First-principles data

## CoNiSi2 in P21
PBEsol results
mean distance from the Co site to its 13 nearest neighbours: 2.531 Å

## ordered CoGe<sub>0.5</sub>Si<sub>0.5</sub> in P2<sub>1</sub>, No. 4
PBEsol results
mean distance from the Co site to its 13 nearest neighbours: 2.562 Å